Calculated properties

When a surface W atom (bonded to 10 W, and to 2 C of the adsorbate; 0.1 Å above the adsorbate-free surface's top heavy atom; one of 2 alike) beside intact adsorbed Pt(MeCp)Me3 on bare W(110) (coverage 0.88 per nm²) is calculated with r2SCAN on r2SCAN+rVV10 geometries (remark: partly dissociated, with a bond stretched by over 18%; at best metastable, as a reacted form is lower), the W Bader charge (ground state) is 0.24 e, the Bader charge of W with the core hole (hole charge included) is -0.35 e and the spread of the W 4f7/2 initial-state shifts across like atoms (highest minus lowest) is 0.07 eV.

We ran r²SCAN on an extra W atom in amorphous Ta3N5 (charge +6, mean over cells) (remark: a learned potential made the glass) and found that its Bader charge of W in the initial-state minimum before the hop is 2.62 e, its net spin moment at the start of migration is 0.0 Bohr magnetons, its nearest-neighbor distance of W in the initial state of migration is 1.87 Å and its initial-state strain energy of the glass matrix for migration is 6.95 eV.

We ran r²SCAN on a W-on-Ni substitution in Ni2Si [Pnma] (most favorable crystallographically distinct site) and found that its Bader charge on W is 0.45 e, its local magnetic moment on W is 0 Bohr magnetons, its trace of the relaxation volume tensor is 8.0 Å³, its minimum W-Si distance is 2.45 Å and its minimum W-Ni distance is 2.62 Å.

We ran r²SCAN on a W atom (bonded to 1 O at 2.02 Å and 10 W at 2.67 to 3.21 Å; bonded to the added O; 4.4 Å into the electrode from the electrode's other outer plane) at interstitial O (3.6 Å into the electrode from the electrode's outer plane) in a stack of W(110)/amorphous SiO2/W(110) with an excess of 1.8 O atoms nm⁻² (remark: one small model of the interface; the stack has a lower, rebuilt form) and found that its W Bader charge (ground state) is 0.29 e.

We ran r2SCAN on r2SCAN+rVV10 geometries on a W atom (bonded to O and 4 Cl, and to 4 Mo of the surface) of intact adsorbed WOCl4 on clean Mo(110) (coverage = 0.89/nm2) (remark: partly dissociated, with a bond stretched by over 18%; at best metastable, as a reacted form is lower) and found that its W Bader charge (ground state) is 1.23 e, its Bader charge of W with the core hole (hole charge included) is 0.82 e and its Bader electrons gained by the adsorbate upon core-hole creation (overestimates the charge transfer) is 1.23.

When a W atom (bonded to 4 N, and to Ru of the surface) of intact adsorbed W(NtBu)2(NMe2)2 on bare Ru(0001) (coverage 0.63 per nm²) is calculated with r2SCAN on r2SCAN+rVV10 geometries (remark: partly dissociated, with a bond stretched by over 18%; at best metastable, as a reacted form is lower), the W Bader charge (ground state) is 1.91 e, the Bader charge of W with the core hole (hole charge included) is 1.50 e and the Bader electrons gained by the adsorbate upon core-hole creation (overestimates the charge transfer) is 1.11.

When a W atom (in Cl4W; bonded to 4 Cl, and to 4 Cu of the surface) of the adsorbed product of the step WCl5 → WCl4* + Cl* on clean Cu(111) (coverage = 1.14/nm2) is calculated with r2SCAN on r2SCAN+rVV10 geometries (remark: may be in another magnetic state; the product may have lower forms), the W Bader charge (ground state) is 1.47 e, the Bader charge of W with the core hole (hole charge included) is 1.10 e, the W atomic spin moment (ground state) is -0.01 Bohr magnetons, the W atomic spin moment (core-hole state) is 1.80 Bohr magnetons and the Bader electrons gained by the adsorbate upon core-hole creation (overestimates the charge transfer) is 1.22.

When an O-on-S substitution complexed with a W-on-Mo substitution in 2H-MoS2 [P63/mmc] (2H polytype, at the measured lattice, charge 0, atom: W with 1 O at 2.05 Å and 5 S at 2.39 to 2.41 Å, part of the defect) is calculated with r²SCAN, the net Bader charge on W in the ground state is 1.56 e.